Computed values

orthorhombic ordered Mg0.5Zn0.5O (space group Pmmn), (1 0 0) surface plane, 6.0 Å film / SevenNet-0 (machine-learned potential) / surface energy σ: 1.65 J m⁻²
monoclinic SrMg11Ni (space group C2/m), neutral missing Mg atom (next to 12 Mg, 1 Ni and 1 Sr), 52-atom cell / HSE12 / average DOS within approximately ±0.4 eV of the Fermi level: 0.426 states/eV per atom
orthorhombic Ru2AgCu3 (space group Amm2), (0 1 0) surface plane, 7.5 Å film / DFT (PBEsol) / surface energy σ: 1.76 J m⁻²
tetragonal Ba2Bi (space group I4/mmm) / DFT (PBEsol) / average DOS within approximately ±0.2 eV of the Fermi level: 0.669 states/eV per atom